{"compound": "freestanding (110)-oriented tetragonal HfO₂ (P42/nmc) thin film with a thickness of 6 cation layers", "system": "indexed with a = 3.6 Å, b = 3.6 Å, c = 5.2 Å, coverage of 2 HF per 26 Å² on each surface", "method": "one-shot HSE06 on r2SCAN+rVV10 orbitals and geometries", "remark": "this method missed its lab check; it may have no barrier to the lower form; sensitive to the arrangement of H; only metastable; the k-mesh can miss a band edge", "ionisation energy (from the bulk band edge, mean of both faces) [eV]": 8.19}
{"compound": "free-standing (201) slab of antipolar orthorhombic (Pbca) ZrO₂ with 8 cation layers", "system": "indexing cell: 10.1 × 5.3 × 5.1 Å, adsorbates: none", "method": "r2SCAN+rVV10", "remark": "not checked against measurements; the k-mesh can miss a band edge", "ionisation energy (mean of both faces) [eV]": 6.08, "electron affinity (mean of both faces) [eV]": 2.04, "calculated band gap (counting any surface states) [eV]": 4.04}